Computed values

With r2SCAN+D3(BJ), we obtain for SiH₃Br in Cmc2₁ (remark: without LO-TO splitting) a highest-frequency Γ mode without LO–TO splitting of 2292 cm^-1.

Calculations on HfGeO₄ in Cm with MACE-MPA-0 (machine-learned potential) (remark: without LO-TO splitting) yield a highest-frequency Γ mode without LO–TO splitting of 895 cm^-1.

Calculations on La5TlSe4 in I4/m with PET-OMat-S (machine-learned potential) (remark: without LO-TO splitting) yield a highest-frequency Γ mode without LO–TO splitting of 161 cm^-1.

With SevenNet-l3i5 (machine-learned potential), we obtain for Ta₂Ni₂AlIn in P4̄m2 (remark: without LO-TO splitting) a highest-frequency Γ mode without LO–TO splitting of 279 cm^-1.

With MACE-MPA-0 (machine-learned potential), we obtain for V₄Mo₃ in R3̄m (remark: without LO-TO splitting) a highest-frequency Γ mode without LO–TO splitting of 267 cm^-1.

Calculations on KBeP in P6₃/mmc with MACE-MPA-0 (machine-learned potential) (remark: without LO-TO splitting) yield a highest-frequency Γ mode without LO–TO splitting of 598 cm^-1.

Calculations on FeRh₄AgGa₂ in P4/mmm with PET-OMat-S (machine-learned potential) (remark: without LO-TO splitting) yield a highest-frequency Γ mode without LO–TO splitting of 243 cm^-1.

With SevenNet-0 (machine-learned potential), we obtain for WMoCo3Al3 in Pmm2 (remark: without LO-TO splitting) a highest-frequency Γ mode without LO–TO splitting of 375 cm^-1.

With DFT (PBEsol), we obtain for InAl₂As₃ in Imm2 (-1% uniaxial strain parallel to [001]) (remark: without LO-TO splitting) a highest-frequency Γ mode without LO–TO splitting of 352 cm^-1.

With DFT (PBEsol), we obtain for AuInSe₂ in R3̄m (remark: without LO-TO splitting) a highest-frequency Γ mode without LO–TO splitting of 255 cm^-1.

Calculations on PdPbF₆ in R3̄m with N12 (remark: without LO-TO splitting) yield a highest-frequency Γ mode without LO–TO splitting of 563 cm^-1.

Calculations on Zr₃Ta₅N₆ in C2/m with PET-OMat-S (machine-learned potential) (remark: without LO-TO splitting) yield a highest-frequency Γ mode without LO–TO splitting of 600 cm^-1.

With DFT (PBEsol), we obtain for Gd2Pt5Si2 in P4/mmm (remark: without LO-TO splitting) a highest-frequency Γ mode without LO–TO splitting of 441 cm^-1.

Calculations on CdIn2GeAs4 in I-42m with MACE-MPA-0 (machine-learned potential) (remark: without LO-TO splitting) yield a highest-frequency Γ mode without LO–TO splitting of 227 cm^-1.

Calculations on Cs₂CuTe₂ in C2/m with MACE-MPA-0 (machine-learned potential) (remark: without LO-TO splitting) yield a highest-frequency Γ mode without LO–TO splitting of 137 cm^-1.

With HSE06 hybrid DFT, we obtain for WRu₅Si₄ in P4/mmm (remark: without LO-TO splitting) a highest-frequency Γ mode without LO–TO splitting of 480 cm^-1.

Calculations on FeAu5 in C2/m with PET-OMat-S (machine-learned potential) (remark: without LO-TO splitting) yield a highest-frequency Γ mode without LO–TO splitting of 181 cm^-1.

With PET-OMat-S (machine-learned potential), we obtain for Pt₂Al₃ in P3̄m1 (-2.4% uniaxial strain parallel to [0001]) (remark: without LO-TO splitting) a highest-frequency Γ mode without LO–TO splitting of 369 cm^-1.

Calculations on Mg₂Pb₄I₁₁Br in Pm with r2SCAN+rVV10 (remark: without LO-TO splitting) yield a highest-frequency Γ mode without LO–TO splitting of 248 cm^-1.

With DFT (PBEsol), we obtain for ordered Al₀.₅Ga₀.₅N in P3m1 (remark: without LO-TO splitting) a highest-frequency Γ mode without LO–TO splitting of 700 cm^-1.

With PET-OMat-S (machine-learned potential), we obtain for Co₃Pb₂Al in I4/mmm (remark: without LO-TO splitting) a highest-frequency Γ mode without LO–TO splitting of 265 cm^-1.

Calculations on NbIr₂Co in Cmcm with PET-OMat-S (machine-learned potential) (remark: without LO-TO splitting) yield a highest-frequency Γ mode without LO–TO splitting of 226 cm^-1.

With DFT (PBEsol), we obtain for CaTiS₃ in Pm3̄m (remark: without LO-TO splitting) a highest-frequency Γ mode without LO–TO splitting of 378 cm^-1.

Calculations on NpFe₂Si₂ in I4/mmm ((001) in-plane biaxial strain of +4.5%) with DFT (PBEsol) (remark: without LO-TO splitting) yield a highest-frequency Γ mode without LO–TO splitting of 432 cm^-1.